We ran at 1550 nm, r2SCAN carried to HSE06's gap by Miller's rule on Cs2Sn2O3 (R3m) (wavelength: 1550) and found that its max. d_eff (phase-matched, λ = 1550 nm) is 4.25 pm/V, its nonlinear optical figure of merit d²/n³ for phase matching at 1550 nm is 2.46 pm²/V², its powder d_eff (λ = 1550 nm) is 6.02 pm/V and its largest second-harmonic d coefficient for all-parallel polarisations at a fundamental wavelength of 1550 nm is 7.76 pm/V. We ran at 1550 nm, LDA carried to HSE06's gap by Miller's rule on BKOS (P6̄, no. 174) (wavelength: 1550) and found that its max. d_eff (phase-matched, λ = 1550 nm) is 1.54 pm/V, its nonlinear optical figure of merit d²/n³ for phase matching at 1550 nm is 0.554 pm²/V², its powder d_eff (λ = 1550 nm) is 1.20 pm/V and its largest second-harmonic d coefficient for all-parallel polarisations at a fundamental wavelength of 1550 nm is 1.74 pm/V.